HSE06 predicts that the oxygen self-interstitial paired with germanium substituting for yttrium in cubic yttrium sesquioxide (#206) (charge 0, spin 1/2, on the Y site with 6 O at a mean 2.28 Å, about C1 symmetry, nucleus: O with 4 Y at 2.23 to 2.42 Å and 1 O at 2.53 Å, 2.53 Å from the atom with the most spin) (remark: this charge is never the stable one) has a principal ¹⁷O hyperfine value (smallest in size) of -7.89 MHz, a principal ¹⁷O hyperfine value (middle in size) of -8.05 MHz, a principal ¹⁷O hyperfine value (largest in size) of -36.9 MHz and a core-polarization part of the isotropic ¹⁷O hyperfine coupling of 7.97 MHz.
HSE06 gives scandium substituting for zirconium paired with germanium substituting for zirconium in monoclinic zirconium(IV) oxide (#14) (charge 0, spin 1/2, about C1 symmetry, nucleus: O with 3 Zr at 2.11 to 2.17 Å and 1 O at 2.16 Å, 2.16 Å from the atom with the most spin) (remark: a lower, rearranged state exists) a principal ¹⁷O hyperfine value (smallest in size) of 0.19 MHz, a principal ¹⁷O hyperfine value (middle in size) of 0.39 MHz, a principal ¹⁷O hyperfine value (largest in size) of -208 MHz and a core-polarization part of the isotropic ¹⁷O hyperfine coupling of 59.6 MHz.
HSE06 gives titanium substituting for hafnium paired with nitrogen substituting for oxygen in monoclinic hafnium(IV) oxide (#14) (charge +2, spin 1/2, on the O site with 3 Hf at a mean 2.08 Å, about C1 symmetry, nucleus: O with 1 N at 1.37 Å, 2 Hf at 2.23 to 2.26 Å and 1 Ti at 2.26 Å, 1.37 Å from the atom with the most spin) a principal ¹⁷O hyperfine value (smallest in size) of 5.49 MHz, a principal ¹⁷O hyperfine value (middle in size) of 11.4 MHz, a principal ¹⁷O hyperfine value (largest in size) of -52.0 MHz and a core-polarization part of the isotropic ¹⁷O hyperfine coupling of 15.4 MHz.
HSE06 predicts that Na on Zn's site next to a vacancy of O in wurtzite ZnO (P63mc) (charge 0, spin 1/2, about Cs symmetry, nucleus: O with 4 Zn at 1.93 to 1.99 Å, 1.93 Å from the atom with the most spin, mean of 2 alike) (remark: this charge is never the stable one) has a principal ¹⁷O hyperfine value (smallest in size) of -19.2 MHz, a principal ¹⁷O hyperfine value (middle in size) of -19.4 MHz, a principal ¹⁷O hyperfine value (largest in size) of -34.2 MHz and a core-polarization part of the isotropic ¹⁷O hyperfine coupling of 3.72 MHz.